$\mathrm{Sc_{Zr}}$ in BZO (BaZrO$_{3}$) (space group No. 74) (1 in every 8 substituted) was studied in MACE-MPA-0 (machine-learned potential), where its substitution energy equals 1.33 eV. Within DFT-HSE06, $\mathrm{W_{Zr}}$ (next to 6 N) in HfZr$_{3}$CN$_{3}$ (space group No. 99) (1 in every 12 substituted) (remark: doubtful: it includes the strain energy of another functional's geometry) is found to have a substitution energy of 4.26 eV.